Computed values

With DFT-PBEsol, we obtain for the (100) surface plane of Mg4NiO5 in C2/m, no. 12 (12.8 Å thin film) a work function Φ of 4.16 eV.
Calculations on PtSbTe in P213 with DFT-PBEsol yield a formation energy from the elements of -0.42 eV per atom.
With DFT-PBEsol, we obtain for erbium replacing calcium (ErCa) (6-fold site) in Ca5Ir3O12 in P-62m, no. 189 (1 out of 10) an electronic density of states near the Fermi level (within about 0.4 eV) of 0.602 states/eV per atom, a spin polarization P close to the Fermi level of -17.90 % and a largest on-site spin moment of 2.794 μB.
With DFT-r2SCAN, we obtain for the (010) surface plane of Ba4Ag2N in P2_1/m, no. 11 (7.7 Å thin film) (remark: doubtful: the cells may differ in a second way, such as a distortion that only some of them made, so their differences needn't come from the stated change) an electronic density of states near the Fermi level (within about 0.2 eV) of 0.727 states/eV per atom.
Calculations on a neutral vacant indium site (VIn) (site 6 of 6) in In9Ga2Sn in Pmmm, no. 47 (24 atoms per supercell) with SCAN+rVV10 yield an electronic density of states near the Fermi level (within about 0.4 eV) of 0.437 states/eV per atom.
With DFT-r2SCAN, we obtain for Fe3Sn in P6_3/mmc, no. 194 (remark: doubtful: it includes the strain energy of another functional's geometry) a formation energy from the elements of 0.08 eV per atom.
With DFT-PBEsol, we obtain for the (11-20) surface plane of CsYCdBr6 in P312, no. 149 (7.2 Å thin film) a computed band gap of 3.39 eV.
With AM05, we obtain for a neutral Fe vacancy (14-fold site) in TiTa2Fe3 in P4/mmm (24-atom cell) an electronic density of states near the Fermi level (within about 0.4 eV) of 0.871 states/eV per atom, a spin polarization P close to the Fermi level of 39.27 %, a total magnetic moment per cell of 5.265 μB and a largest on-site spin moment of 1.085 μB.